According to r2SCAN, RbOH (rubidium hydroxide) (space group #36) has a calculated band gap of 4.26 eV.

At the r2SCAN+rVV10 level, Lu₅Pb₃ (space group #193) shows a volume of 26.6 Å³/atom.

At the optB86b-vdW level, α-As2Te3 (space group C2/m) shows a formation energy of -0.01 eV/atom. In the lab, it shows a formation enthalpy of -37.7 kJ/mol, or -0.0781 eV/atom (monoclinic, 298.15 K).

According to rev-vdW-DF2, PdSiSe3 (space group C2/m) has a magnetic moment of 0.00 μB/atom.

At the PBE level, LiRhPd₂Bi₂ (space group #156) shows a volume of 18.8 Å³/atom.

According to r2SCAN+rVV10, Ni₂TaTe₃ (space group #11) has a density of 8.28 g/cm³, an energy above competing phases of 2 meV/atom, a cohesive energy of 4.66 eV/atom and a states at Fermi level of 0.38 per eV per atom.

According to r2SCAN, KCu₂VSe₄ (space group #40) has an electron effective mass of 4.05 m_e.

According to r2SCAN, Li₂BiSb (space group #225) has a formation energy of -0.37 eV/atom.